Calculated properties

Task: estimate the DFT-r2SCAN result for Cu replacing Ni (CuNi) (next to 1 Ge and 11 Ni) in tetragonal Ni₈Ge [I4/mmm] (1/24 substitution).
Answer: cell length a 7.416 Å, unit-cell parameter c 3.526 Å, average distance from the impurity site to the 12 nearest atoms 2.486 Å and relative variation of the volume per atom 0.318 %

Task: estimate the DFT-r2SCAN result for Pb replacing Y (PbY) (site 2 of 4) in rhombohedral Ba₃Y₄O₉ [R3] (1/8 substitution).
Answer: maximum spin magnetic moment on a single atom 0.141 Bohr magnetons

Q: What does DFT-PBEsol give for Cu replacing In (CuIn) in rh-In₂O₃ (x_Cu = 25%)?
A: The total magnetization of the cell is 2 Bohr magnetons and the maximum spin magnetic moment on a single atom is 0.914 Bohr magnetons.

Task: estimate the r2SCAN+SOC result for a neutral Al vacancy (VAl) (site 1 of 2) in trigonal La₃Al₄Si₆ [P3̄m1] (52-atom host supercell).
Answer: electronic DOS in a window of about ±0.4 eV centered on the Fermi energy 0.278 states/eV per atom